First-principles data

When Rb2Se5V in #5 is calculated with r2SCAN+rVV10, the hole effective mass along the b axis is 2.1 mₑ and the m*h,∥c is 2.6 mₑ. When Pa2Si3Zn in #187 is calculated with r2SCAN meta-GGA, the number of 3p electrons per silicon atom in filled states is 2.7 and the silicon 3p band centre (filled states only, Fermi level at zero) is -3.69 eV. When At2Pb in #166 is calculated with r2SCAN+rVV10, the principal component of the electric field gradient at the lead site is -0.44 ×10²¹ V/m², the Pb quadrupolar asymmetry parameter ηQ is 0.00, the principal component of the electric field gradient at the astatine site is 11.0 ×10²¹ V/m² and the At quadrupolar asymmetry parameter ηQ is 0.00. We ran r2SCAN meta-GGA on B2O6PaRb in #15 and found that its electron DOS effective mass is 44 mₑ, its NC (300 K) is 7.2e+21 cm^-3, its splitting between the lowest and second-lowest conduction bands is 0.00 eV, its hole mass is 4.1 mₑ, its density of states effective mass of holes is 11 mₑ and its effective DOS Nv (T = 300 K) is 9.3e+20 cm^-3.